Simulation summary

1. monoclinic HfO2 in #14, Mg–Y complex (MgHf–YHf), energetically preferred configuration in each charge state: HSE06 (remark: not checked against measurements) minimum eigenvalue of the elastic dipole tensor P(q = -1), electron chemical potential at the VBM (positive for a defect that expands the host) -0.3 eV, intermediate principal component of the defect elastic dipole in charge state -1, Fermi energy at the valence-band maximum, positive for a defect that expands the host 6.0 eV, largest eigenvalue of the defect force-dipole tensor at charge -1, with the Fermi level at the valence band edge (positive when the defect expands the lattice) 17.1 eV
2. wurtzite GaN in P63mc, Os on Ga's site, in its lowest form at each charge: r2SCAN (remark: not checked against measurements) minimum eigenvalue of the elastic dipole tensor P(q = +2), electron chemical potential at the VBM (positive for a defect that expands the host) 1.2 eV, intermediate principal component of the defect elastic dipole in charge state +2, Fermi energy at the valence-band maximum, positive for a defect that expands the host 9.3 eV, largest eigenvalue of the defect force-dipole tensor at charge +2, with the Fermi level at the valence band edge (positive when the defect expands the lattice) 10.1 eV
3. ordered Hf0.5Zr0.5O2 in #7, Ga–Ti complex (GaHf–TiHf), ordered phase of the alloy, minimum-energy defect configuration at each q: HSE06 (remark: the pair may not be bound; the supercell may bias an open shell's anisotropy; not checked against measurements) minimum eigenvalue of the elastic dipole tensor P(q = -2), electron chemical potential at the VBM (positive for a defect that expands the host) -3.1 eV, intermediate principal component of the defect elastic dipole in charge state -2, Fermi energy at the valence-band maximum, positive for a defect that expands the host 0.9 eV, largest eigenvalue of the defect force-dipole tensor at charge -2, with the Fermi level at the valence band edge (positive when the defect expands the lattice) 4.5 eV
4. wurtzite AlN in #186, Ge–Ti complex (GeAl–TiAl), energetically preferred configuration in each charge state: HSE06 (remark: not checked against measurements) minimum eigenvalue of the elastic dipole tensor P(q = +1), electron chemical potential at the VBM (positive for a defect that expands the host) 3.9 eV, intermediate principal component of the defect elastic dipole in charge state +1, Fermi energy at the valence-band maximum, positive for a defect that expands the host 5.8 eV, largest eigenvalue of the defect force-dipole tensor at charge +1, with the Fermi level at the valence band edge (positive when the defect expands the lattice) 10.3 eV
5. cubic Y2O3, S in an interstitial position (S_i), most stable configuration on the diffusion path: HSE06 (remark: not checked against measurements) minimum eigenvalue of the elastic dipole tensor P(q = +2), electron chemical potential at the VBM (positive for a defect that expands the host) 7.8 eV, intermediate principal component of the defect elastic dipole in charge state +2, Fermi energy at the valence-band maximum, positive for a defect that expands the host 17.3 eV, largest eigenvalue of the defect force-dipole tensor at charge +2, with the Fermi level at the valence band edge (positive when the defect expands the lattice) 19.0 eV
6. monoclinic Ga2O3, Fe–H complex (Fe_Ga–H_i), energetically preferred configuration in each charge state: HSE06 (remark: the supercell may bias an open shell's anisotropy; not checked against measurements) P_min (q = 0), lowest principal value of the elastic dipole tensor P_ij (P > 0 for expansion) 3.1 eV, middle principal value of the elastic dipole tensor P_ij at q = 0 (positive = expands the crystal) 8.5 eV, maximum eigenvalue of the elastic dipole tensor P_ij for q = 0 (positive = expansive) 9.2 eV
7. zinc-blende GaAs in #216, S–H complex (S_As–H_i), energetically preferred configuration in each charge state: HSE06 (remark: the pair may not be bound) minimum eigenvalue of the elastic dipole tensor P(q = +2), electron chemical potential at the VBM (positive for a defect that expands the host) 3.9 eV, intermediate principal component of the defect elastic dipole in charge state +2, Fermi energy at the valence-band maximum, positive for a defect that expands the host 4.4 eV, largest eigenvalue of the defect force-dipole tensor at charge +2, with the Fermi level at the valence band edge (positive when the defect expands the lattice) 8.5 eV
8. diamond cubic Si, S–Ni complex (S_Si–Ni_i), energetically preferred configuration in each charge state: HSE06 minimum eigenvalue of the elastic dipole tensor P(q = +1), electron chemical potential at the VBM (positive for a defect that expands the host) 0.1 eV, intermediate principal component of the defect elastic dipole in charge state +1, Fermi energy at the valence-band maximum, positive for a defect that expands the host 1.9 eV, largest eigenvalue of the defect force-dipole tensor at charge +1, with the Fermi level at the valence band edge (positive when the defect expands the lattice) 10.4 eV
9. 3C-SiC in F-43m, Ge on Si's site next to a vacancy of Si, in the lowest form on its migration path: HSE06 (remark: a rival form or path lies close; not checked against measurements) minimum eigenvalue of the elastic dipole tensor P(q = -1), electron chemical potential at the VBM (positive for a defect that expands the host) 7.9 eV, intermediate principal component of the defect elastic dipole in charge state -1, Fermi energy at the valence-band maximum, positive for a defect that expands the host 8.0 eV, largest eigenvalue of the defect force-dipole tensor at charge -1, with the Fermi level at the valence band edge (positive when the defect expands the lattice) 8.0 eV
10. wurtzite BeO in #186, S–vacancy complex (SO–VO), most stable configuration on the diffusion path: HSE06 (remark: a rival form or path lies close; not checked against measurements) minimum eigenvalue of the elastic dipole tensor P(q = +2), electron chemical potential at the VBM (positive for a defect that expands the host) 20.2 eV, intermediate principal component of the defect elastic dipole in charge state +2, Fermi energy at the valence-band maximum, positive for a defect that expands the host 22.4 eV, largest eigenvalue of the defect force-dipole tensor at charge +2, with the Fermi level at the valence band edge (positive when the defect expands the lattice) 31.4 eV
11. α-quartz SiO2 in P3221, As on Si's site next to Ga on Si's site, in its lowest form at each charge: r2SCAN (remark: the pair may not be bound; not checked against measurements) minimum eigenvalue of the elastic dipole tensor P(q = -2), electron chemical potential at the VBM (positive for a defect that expands the host) -0.9 eV, intermediate principal component of the defect elastic dipole in charge state -2, Fermi energy at the valence-band maximum, positive for a defect that expands the host 4.3 eV, largest eigenvalue of the defect force-dipole tensor at charge -2, with the Fermi level at the valence band edge (positive when the defect expands the lattice) 15.2 eV
12. alpha-Al2O3, Ga–O complex (Ga_Al–O_i), energetically preferred configuration in each charge state: HSE06 (remark: not checked against measurements) P_min (q = 0), lowest principal value of the elastic dipole tensor P_ij (P > 0 for expansion) 13.2 eV, middle principal value of the elastic dipole tensor P_ij at q = 0 (positive = expands the crystal) 16.0 eV, maximum eigenvalue of the elastic dipole tensor P_ij for q = 0 (positive = expansive) 22.6 eV